Relaxed structures from a DFT study of a Ge dangling bond (backed by two Ge and one Si) near the interface of SiO2 on relaxed Si0.25Ge0.75(001)

They can include metastable forms and reference structures, such as a clean host or a free molecule. Learned potentials proposed many of the starting structures, and made any amorphous part.

A reaction's end (FGe70H4O72Si66, net moment 1 μB), relaxed in HSE06:
213
Lattice="11.2212 0 0 0 11.2212 0 0.0683 0.5976 30.4881" pbc="T T T"
O 10.57 5.585 0.132
O 11.144 0.308 0.376
Ge 1.675 7.42 0.489
O 5.348 9.274 0.476
O 3.561 11.106 0.458
Ge 6.661 1.117 0.56
Si 4.803 4.844 0.722
Si 6.696 6.386 0.746
Si 0.972 1.485 0.807
Si 10.098 10.359 0.835
Si 9.634 4.514 0.915
Si 5.882 8.363 1.733
Si 2.757 0.38 1.829
Ge 5.688 2.963 1.925
Ge 2.913 5.822 1.883
Ge 0.116 8.642 1.973
Ge 8.375 0.174 2.062
Ge 11.062 3.045 2.106
Ge 8.32 5.768 2.353
Ge 4.19 1.607 3.323
Ge 1.469 4.405 3.338
Ge 4.303 7.265 3.299
Ge 7.052 9.812 3.336
Ge 1.59 10.03 3.328
Ge 9.877 7.284 3.44
Ge 9.731 1.605 3.53
Ge 7.024 4.198 3.602
Ge 5.596 11.308 4.692
Ge 0.05 0.14 4.757
Si 2.845 3.009 4.758
Ge 5.577 5.749 4.801
Ge 0.043 5.785 4.784
Si 2.926 8.629 4.755
Si 8.488 8.616 4.842
Si 8.449 2.942 4.998
Ge 1.453 1.599 6.138
Ge 1.483 7.227 6.13
Ge 7.005 1.488 6.194
Si 4.184 4.365 6.179
Si 9.871 4.384 6.208
Ge 7.072 7.169 6.153
Si 4.24 9.978 6.164
Si 9.864 9.988 6.179
Ge 5.643 8.598 7.545
Ge 2.857 0.161 7.552
Ge 0.042 2.986 7.572
Ge 5.597 2.963 7.556
Ge 2.829 5.775 7.568
Ge 8.469 5.766 7.585
Ge 0.036 8.599 7.564
Ge 8.471 11.349 7.588
Ge 4.213 1.583 9.018
Ge 9.851 1.581 8.996
Ge 7.058 4.335 8.988
Ge 1.447 4.364 9.01
Ge 4.231 7.2 8.979
Ge 9.839 7.201 9.01
Ge 1.462 9.976 9.004
Ge 7.061 9.955 9.005
Si 2.852 2.999 10.404
Si 8.478 2.973 10.384
Ge 11.222 5.743 10.406
Ge 5.618 5.755 10.377
Si 2.864 8.588 10.393
Si 8.441 8.59 10.399
Ge 0.032 11.379 10.417
Ge 5.646 11.38 10.407
Si 9.814 9.964 11.74
Ge 1.469 1.614 11.801
Ge 7.091 1.602 11.789
Si 9.825 4.332 11.778
Si 4.219 4.371 11.768
Ge 1.459 7.16 11.758
Ge 7.035 7.184 11.772
Si 4.244 9.964 11.756
Ge 8.428 5.725 13.144
Ge 11.186 8.547 13.087
Ge 11.245 3.013 13.216
Ge 5.663 3.058 13.157
Ge 2.833 5.719 13.203
Ge 5.59 8.575 13.189
Ge 2.914 11.387 13.152
Ge 8.492 11.368 13.181
Ge 1.397 9.96 14.418
Ge 4.346 1.61 14.575
Ge 9.845 1.604 14.632
Ge 9.839 7.094 14.551
Ge 4.141 7.193 14.637
Ge 7.092 9.924 14.575
Ge 1.451 4.349 14.724
Ge 7.003 4.462 14.681
Si 8.513 8.531 15.928
Si 2.662 8.6 15.921
Ge 0.092 11.353 15.943
Si 2.888 2.876 16.033
Si 8.434 3.021 15.984
Ge 5.763 11.373 15.992
Ge 11.242 5.822 16.131
Ge 5.571 5.922 16.136
Ge 3.775 10.379 17.024
Si 2.05 0.869 17.114
Si 10.316 9.521 17.1
Si 7.218 1.558 17.338
Si 0.831 7.84 17.257
Si 4.267 4.298 17.369
Si 7.069 7.386 17.423
Ge 9.915 4.203 17.483
H 10.936 3.157 17.959
O 8.412 0.913 18.293
O 7.762 6.27 18.368
Si 5.545 2.674 18.528
O 3.303 5.079 18.488
O 6.5 8.538 18.459
H 3.978 10.024 18.494
O 9.895 9.959 18.633
O 1.864 0.824 18.771
O 1.014 7.709 18.906
O 4.364 1.614 18.953
Si 8.889 5.496 19.222
Si 9.011 11.09 19.374
O 0.904 5.227 19.646
Si 2.934 1.597 19.708
O 2.291 3.054 19.849
Si 2.394 4.634 19.753
O 9.949 6.598 19.777
O 6.207 3.19 19.91
Si 6.662 9.155 19.949
Si 0.327 6.704 19.973
O 7.716 10.371 20.032
O 9.97 0.618 20.464
O 8.15 4.822 20.503
O 5.219 9.691 20.481
Si 6.704 4.269 20.981
O 5.588 5.436 21.049
O 7.149 8.008 21
O 2.996 5.139 21.149
O 3.201 1.006 21.169
O 3.979 7.522 21.276
O 0.661 7.149 21.482
Si 4.229 5.988 21.707
Si 4.432 9.004 21.729
Si 10.575 11.48 21.934
O 3.146 9.847 22.193
O 10.066 9.973 22.177
O 0.965 11.462 22.157
O 6.842 3.497 22.375
Si 2.57 11.358 22.362
Si 6.94 8 22.608
O 5.549 8.802 22.911
O 9.947 1.264 23.022
Si 0.502 6.91 23.068
O 6.894 6.49 23.165
O 4.211 5.833 23.314
O 11.018 5.498 23.395
O 8.154 8.688 23.365
Si 9.669 9.157 23.497
O 10.755 8.011 23.716
O 3.096 0.666 23.798
O 1.928 7.005 23.802
Si 6.58 3.047 23.896
O 5.214 2.212 24.051
O 7.744 2.013 24.309
Si 9.351 1.964 24.346
O 9.878 3.464 24.379
Si 3.204 6.312 24.488
Si 10.138 5.007 24.658
Si 7.169 5.923 24.66
O 6.57 4.417 24.78
O 8.767 5.84 24.84
O 9.659 10.072 24.79
Si 4.088 1.389 24.859
O 2.793 5.025 25.354
O 3.93 7.396 25.433
O 9.811 1.22 25.706
O 3.211 2.461 25.676
O 6.516 6.98 25.711
O 4.738 11.579 25.942
O 10.966 5.174 26.025
Si 10.215 10.911 26.008
O 0.607 10.774 26.116
Si 3.225 3.888 26.405
Si 5.185 7.599 26.433
O 5.224 9.166 26.852
H 7.019 1.96 27.069
O 4.653 4.217 27.076
Si 4.499 10.579 27.205
O 9.577 10.3 27.364
O 2.895 10.416 27.365
Si 1.42 11.023 27.497
O 2.194 3.838 27.62
Si 10.731 5.076 27.61
O 1.342 1.375 27.799
O 4.989 6.735 27.786
O 9.235 5.579 27.979
O 10.951 3.551 28.144
Si 5.233 5.19 28.219
O 6.793 4.806 28.342
O 0.584 6.081 28.302
Si 1.183 2.861 28.381
Si 10.3 9.752 28.698
O 0.635 10.237 28.674
O 5.014 11.144 28.656
O 10.355 8.155 28.862
Si 8.068 5.439 29.085
F 7.495 2.162 29.538
Si 0.177 7.081 29.511
O 4.517 5.001 29.657
O 7.544 6.846 29.756
O 1.563 2.825 29.943
O 9.504 10.37 29.953
O 8.654 4.504 30.289
Si 5.065 11.3 30.286
H 2.748 9.036 30.442

A reaction's end (FGe70H3O72Si66), relaxed in HSE06:
212
Lattice="11.2212 0 0 0 11.2212 0 0.0683 0.5976 30.4881" pbc="T T T"
O 10.57 5.577 0.125
O 11.15 0.305 0.373
Ge 6.661 1.12 0.54
Ge 1.675 7.418 0.486
O 5.347 9.272 0.472
O 3.562 11.104 0.456
Si 4.803 4.843 0.718
Si 6.697 6.384 0.744
Si 0.975 1.484 0.806
Si 10.102 10.358 0.832
Si 9.634 4.51 0.911
Si 5.885 8.363 1.728
Si 2.76 0.38 1.827
Ge 5.691 2.962 1.918
Ge 2.914 5.822 1.88
Ge 8.376 0.18 2.049
Ge 0.117 8.64 1.97
Ge 11.063 3.044 2.104
Ge 8.322 5.766 2.35
Ge 4.193 1.607 3.319
Ge 1.47 4.406 3.335
Ge 4.305 7.265 3.296
Ge 7.054 9.816 3.328
Ge 1.591 10.03 3.324
Ge 9.878 7.283 3.437
Ge 9.731 1.604 3.525
Ge 7.024 4.197 3.598
Ge 5.598 11.309 4.688
Ge 0.05 0.14 4.753
Si 2.847 3.01 4.754
Ge 5.578 5.749 4.797
Ge 0.044 5.785 4.781
Si 2.927 8.629 4.752
Si 8.489 8.619 4.835
Si 8.449 2.942 4.994
Ge 1.454 1.6 6.134
Ge 1.484 7.227 6.127
Ge 7.073 7.171 6.147
Ge 7.005 1.489 6.191
Si 4.185 4.366 6.176
Si 9.871 4.384 6.205
Si 4.241 9.978 6.16
Si 9.866 9.988 6.176
Ge 2.858 0.162 7.548
Ge 5.644 8.598 7.542
Ge 0.042 2.987 7.569
Ge 5.598 2.964 7.553
Ge 2.83 5.776 7.565
Ge 8.47 5.768 7.58
Ge 0.037 8.599 7.561
Ge 8.473 11.349 7.585
Ge 4.213 1.583 9.015
Ge 9.852 1.581 8.993
Ge 7.059 4.336 8.984
Ge 1.447 4.364 9.007
Ge 4.232 7.201 8.976
Ge 9.84 7.202 9.007
Ge 1.463 9.977 9.001
Ge 7.062 9.955 9.002
Si 2.852 3 10.401
Si 8.479 2.975 10.381
Ge 11.223 5.744 10.403
Ge 5.618 5.756 10.375
Si 2.865 8.589 10.391
Si 8.442 8.591 10.396
Ge 0.033 11.379 10.414
Ge 5.646 11.38 10.404
Si 9.814 9.965 11.738
Ge 1.47 1.615 11.799
Ge 7.092 1.604 11.786
Si 9.825 4.333 11.776
Si 4.22 4.372 11.765
Ge 1.459 7.161 11.756
Ge 7.035 7.184 11.77
Si 4.245 9.965 11.754
Ge 8.428 5.726 13.142
Ge 11.186 8.547 13.085
Ge 11.246 3.014 13.214
Ge 5.663 3.059 13.155
Ge 2.833 5.72 13.201
Ge 5.591 8.576 13.188
Ge 2.915 11.388 13.15
Ge 8.492 11.369 13.179
Ge 1.397 9.96 14.416
Ge 9.839 7.095 14.55
Ge 4.347 1.611 14.573
Ge 9.845 1.606 14.631
Ge 4.141 7.193 14.636
Ge 7.092 9.925 14.574
Ge 1.451 4.35 14.723
Ge 7.004 4.462 14.679
Si 8.513 8.533 15.927
Si 2.661 8.6 15.919
Ge 0.092 11.354 15.942
Si 2.89 2.877 16.032
Si 8.433 3.022 15.984
Ge 5.764 11.374 15.991
Ge 11.242 5.824 16.13
Ge 5.572 5.922 16.135
Ge 3.774 10.379 17.022
Si 2.05 0.87 17.112
Si 10.315 9.523 17.1
Si 7.218 1.56 17.338
Si 0.83 7.842 17.257
Si 4.268 4.298 17.37
Si 7.069 7.387 17.422
Ge 9.915 4.205 17.481
H 10.936 3.16 17.959
O 8.412 0.915 18.294
O 7.759 6.272 18.37
Si 5.545 2.673 18.532
O 3.305 5.082 18.487
O 6.496 8.539 18.456
H 3.976 10.023 18.492
O 9.895 9.961 18.633
O 1.863 0.824 18.769
O 1.012 7.711 18.906
O 4.364 1.611 18.955
Si 8.887 5.496 19.221
Si 9.009 11.091 19.374
O 0.904 5.227 19.642
Si 2.933 1.597 19.707
Si 2.394 4.635 19.75
O 2.291 3.055 19.845
O 9.948 6.597 19.777
O 6.206 3.185 19.916
Si 6.657 9.157 19.947
Si 0.326 6.704 19.971
O 7.713 10.371 20.03
O 9.966 0.618 20.467
O 8.149 4.82 20.502
O 5.214 9.693 20.479
Si 6.706 4.265 20.984
O 7.144 8.011 20.998
O 2.995 5.138 21.147
O 5.588 5.43 21.055
O 3.193 1.008 21.17
O 3.979 7.521 21.272
O 0.662 7.146 21.481
Si 4.228 5.987 21.706
Si 4.427 9.005 21.725
Si 10.568 11.48 21.939
O 3.138 9.846 22.187
O 10.07 9.969 22.175
O 0.958 11.471 22.168
O 6.854 3.494 22.38
Si 2.564 11.358 22.364
Si 6.935 8.005 22.607
O 5.542 8.804 22.909
O 9.924 1.256 23.026
Si 0.499 6.906 23.067
O 6.894 6.495 23.163
O 4.207 5.835 23.313
O 11.019 5.491 23.393
O 8.146 8.699 23.362
Si 9.666 9.155 23.495
O 10.743 8 23.711
O 3.098 0.66 23.799
O 1.923 7.007 23.804
Si 6.577 3.051 23.9
O 5.21 2.216 24.046
O 7.734 2.021 24.34
Si 9.342 1.961 24.354
O 9.88 3.458 24.378
Si 3.201 6.315 24.488
Si 10.137 5.002 24.655
Si 7.168 5.925 24.658
O 6.56 4.424 24.779
O 8.765 5.834 24.835
O 9.663 10.067 24.789
Si 4.088 1.391 24.858
O 2.792 5.029 25.355
O 3.93 7.4 25.43
O 9.807 1.215 25.711
O 3.208 2.463 25.67
O 6.518 6.985 25.707
O 4.745 11.59 25.944
O 10.965 5.17 26.023
Si 10.216 10.907 26.007
O 0.608 10.776 26.114
Si 3.225 3.889 26.403
Si 5.186 7.601 26.429
O 5.227 9.169 26.846
O 4.654 4.214 27.073
Si 4.502 10.582 27.201
O 9.579 10.293 27.362
O 2.898 10.417 27.357
Si 1.423 11.021 27.494
O 2.195 3.837 27.618
Si 10.732 5.072 27.608
O 1.345 1.373 27.801
O 4.991 6.735 27.781
O 9.236 5.573 27.979
O 10.952 3.547 28.143
Si 5.234 5.189 28.215
O 6.794 4.803 28.335
O 0.586 6.078 28.297
Si 1.185 2.859 28.381
Si 10.304 9.748 28.697
O 0.638 10.231 28.67
O 5.014 11.144 28.653
O 10.355 8.151 28.862
Si 8.068 5.432 29.082
F 7.465 2.16 29.501
Si 0.178 7.076 29.508
O 4.519 5.002 29.653
O 7.544 6.841 29.754
O 1.565 2.826 29.942
O 9.508 10.37 29.95
O 8.652 4.497 30.287
Si 5.066 11.3 30.283
H 2.744 9.032 30.431
